HSE06 run on Rb2KRhCl6 (P-3m1), neutral Cl vacancy, 30-atom cell finished: calculated widest band gap in the vicinity of the Fermi level = 2.786 eV, calculated HOMO-LUMO energy gap ΔEHL = 2.786 eV, total magnetic moment per cell = 1 μB, max. atomic spin moment ms = 0.742 μB
HSE06 run on Hf2Zr2CN (Cmmm, No. 65) finished: DOS near EF (about ±0.4 eV) = 0.379 states/eV per atom
SevenNet-l3i5 (machine-learned potential) run on Pt2CuIn (I4/mmm, No. 139), neutral point defect Cu_Pt, 32-atom supercell, elemental reference states finished: ΔEf = 0.8 eV
PET-OMat-S (machine-learned potential) run on monoclinic NbTe2 (C2/m, No. 12), point defect Mg_Nb (site 2 of 2), 1 out of 9 finished: ΔE_sub = 0.7 eV